Computed values

crystal; symmetry; method; formation energy [eV per atom]
CuGaHg2S4; I-42m; GAM; -0.22